Simulation summary

Calculations on the Ca-Pd-Ga compound Ca3Pd3Ga2 in Cmcm with r2SCAN yield a shortest Pd–Ga distance of 2.53 Å and a shortest Ca–Pd distance of 3.01 Å.
Calculations on LiLaTe (lithium lanthanum telluride) in P-6m2 with r²SCAN+rVV10 yield a shortest Li–Te distance of 2.60 Å and a shortest Li–La distance of 3.39 Å.
Calculations on the Mo-Ir-Al compound MoIr5Al4 in P4/mmm with r2SCAN yield a shortest Ir–Al distance of 2.56 Å and a shortest Mo–Ir distance of 2.78 Å.
Calculations on the Hf-Nb compound HfNb3 in Immm with r2SCAN yield a d_NN(Nb–Nb) of 2.76 Å and a shortest Hf–Nb distance of 2.95 Å.
Calculations on MgIrGe (magnesium iridium germanide) in Pnma with r2SCAN yield a shortest Ir–Ge distance of 2.44 Å and a shortest Mg–Ge distance of 2.79 Å.
Calculations on C10H8N2S in P-1 with r²SCAN+rVV10 yield a shortest C–H distance of 1.08 Å, a shortest C–N distance of 1.33 Å, a d_NN(C–C) of 1.39 Å and a shortest C–S distance of 1.76 Å.
With r2SCAN, we obtain for the Y-Ni-Ru compound Y2Ni3Ru in R-3m a d_NN(Ni–Ni) of 2.52 Å, a shortest Ni–Ru distance of 2.58 Å and a shortest Y–Ru distance of 2.96 Å.
With r2SCAN, we obtain for Ca2BiIrO6 (calcium bismuth iridium oxide) in P2_1/c a shortest Ir–O distance of 1.97 Å, a shortest Bi–O distance of 2.28 Å and a shortest Ca–O distance of 2.33 Å.
With r2SCAN, we obtain for Mn2NiPtN (manganese nickel platinum nitride) in P4/mmm a shortest Ni–N distance of 1.89 Å, a shortest Mn–N distance of 1.98 Å and a shortest Mn–Pt distance of 2.74 Å.
Calculations on the Rh-Pt-Sn compound RhPt6Sn in P4/mmm with r2SCAN yield a d_NN(Pt–Pt) of 2.77 Å, a shortest Rh–Pt distance of 2.77 Å and a shortest Pt–Sn distance of 2.81 Å.
With r2SCAN, we obtain for the Mn-Pt compound MnPt5 in P4/mmm a shortest Mn–Pt distance of 2.69 Å and a d_NN(Pt–Pt) of 2.77 Å.
Calculations on the Fe-Rh-Ir compound Fe6Rh5Ir in Immm with r2SCAN yield a shortest Fe–Ir distance of 2.59 Å and a shortest Fe–Rh distance of 2.59 Å.
With r2SCAN, we obtain for Rb2K3TcO6 (rubidium potassium technetium oxide) in C2/m a shortest Tc–O distance of 1.89 Å, a shortest K–O distance of 2.59 Å and a shortest Rb–O distance of 2.71 Å.
Calculations on K4ScPu3S8 in R-3m with r²SCAN+rVV10 yield a shortest Sc–S distance of 2.66 Å, a shortest Pu–S distance of 2.79 Å and a shortest K–S distance of 3.15 Å.
Calculations on CuFeAtO6 in P4_2nm with r²SCAN+U yield a shortest Fe–O distance of 1.98 Å, a shortest Cu–O distance of 1.99 Å and a shortest At–O distance of 2.06 Å.
Calculations on ZnSnGe2O6 in C2/c with r2SCAN yield a shortest Ge–O distance of 1.73 Å, a shortest Zn–O distance of 1.94 Å and a shortest Sn–O distance of 2.13 Å.